DFT results

compound & system & theory & remark & binding energy Eb of the vanadium 2p3/2 level with respect to the vacuum level of the surface without adsorbates (calibrated to one measured line) [eV] \\
\hline
amorphous SiO2 with 4.1 OH groups/nm² & V atom (in ClOV; bonded to O and Cl, and to 2 O of the surface) of the adsorbed product of the step O-H* + O-VOCl2* → (O)2VOCl* + HCl (earlier: VOCl3 binds at O-H and loses Cl as HCl), 0.69 nm⁻² coverage & r2SCAN ΔSCF on r2SCAN+rVV10 geometries & its lab check passed, but had no case like this; one small patch, and a learned potential made the glass; the surface is metastable, as it has a lower form; its calibration, in a metal, may not carry over; the product may have lower forms; less sure, as electrons probably drifted into a level that the hole pulls down; less sure for a transition metal in a compound & 523.94 \\